Computed values

MgRh4Al3 (Cmmm) by r2SCAN => electronic density of states near the Fermi level (within about 0.2 eV) 0.171 states/eV per atom
Pt8Ag (I4/mmm) by LDA (VWN) => electronic density of states near the Fermi level (within about 0.2 eV) 1.161 states/eV per atom